- m-zirconium oxide, Y_Zr-V_O, charge 0, spin 1/2, on the O site with 3 Zr at a mean 2.09 Å, about C1 symmetry, nucleus: Zr with 6 O at 2.05 to 2.27 Å, 3.49 Å from the atom with the most spin: DD-PBE0 on HSE06 geometries (remark: not checked against measurements) quadrupole interaction constant eQV_zz/h for zirconium-91 -45.4 MHz